the first intermediate in the aqueous cleavage of the Si-Ge bond of Si(GeH3)2(OH)-GeH3 (a cluster model of SiGe) by HF with H3O⁺, 3 further explicit waters, etchant at 1 mol/L, its parts already together, associative path; at this point: adduct
functional: B3LYP-D4/C-PCM
length of the Si–Ge bond to the leaving group: 2.395 Å
interatomic distance between Si and F in the new bond: 1.795 Å
angle between the newly formed bond and the leaving-group bond: 94 deg